Formula; Case; Theory; Remark; Total electron impact ionisation cross-section at 70 eV [Å²]; Total electron impact ionisation cross-section at 100 eV [Å²]; Total electron impact ionisation cross-section at 200 eV [Å²]; Total electron impact ionisation cross-section at 500 eV [Å²]; Total electron impact ionisation cross-section at 1000 eV [Å²]
gaseous AlCl2(NiPr2); name: dichloro(diisopropylamido)aluminium; binary-encounter-Bethe (BEB) theory on G0W0 levels//ωB97X-D3(BJ); not checked against measurements; 29.1; 28.0; 21.9; 12.6; 7.59